Within DD-PBE0 on HSE06 geometries, Be on B's site next to Mg on B's site in BN (space group F-43m) (charge -1, spin 1/2, about Cs symmetry) is found to have a total spin population on the B atoms of -0.01 electrons, a total spin population on the Be atoms of 0.00 electrons, a total spin population on the Mg atoms of 0.03 electrons and a total spin population on the N atoms of 0.97 electrons.